Calculated properties

formula & symmetry & theory & excess enthalpy over a mechanical mixture of P6/mmm GdIr$_{3}$Pt$_{2}$ and P6/mmm GdCo$_{3}$Pt$_{2}$ [meV per atom] & ν$_{VRH}$ & speed of sound (longitudinal, polycrystalline) [km/s] & transverse sound velocity v$_{t}$ of the polycrystalline aggregate [km/s] & Debye temperature derived from elastic moduli [K] \\
\hline
Gd2CoIr5Pt4 & Immm & DFT-PBEsol & -9.771 & 0.316 & 4.513 & 2.342 & 304.3 \\